First-principles data

Formula  Space group  Functional  Result
IrSr2BaO5  Immm, orthorhombic  r2SCAN shifted to the HSE06 gap  absorption threshold for vertical transitions at α = 10 μm⁻¹ 1.44 eV; ideal solar cell efficiency η (thickness L = 0.5 μm, direct absorption) 27.0 %
FeLi6H8  Fm-3m, cubic  r2SCAN shifted to the HSE06 gap  absorption threshold for vertical transitions at α = 10 μm⁻¹ 6.04 eV; direct-transition absorption coefficient α(589 nm) 0.00 per μm; ideal solar cell efficiency η (thickness L = 0.5 μm, direct absorption) 1.3 %